DFT results

Nb2Mo5 (space group #12), biaxially strained by +1.5% in the (001) plane by HISS → density of states N(E) averaged over approximately EF ± 0.2 eV 0.398 states/eV per atom, E_strained − E_unstrained 10.88 meV/atom, mean in-plane stress σ∥ (positive = tensile) 6.847 GPa